First-principles data

DFT-r2SCAN gives Mg3La3Pt2Li [P-62m, #189] a volume per atom of 24.5 Å³ per atom.

DFT-PBEsol gives La2Rh3Cd [R-3m, #166] a volume per atom of 19.5 Å³ per atom.